First-principles data

tetragonal Cs5AuO2Se (space group No. 123) by PBEsol => K_0 22 GPa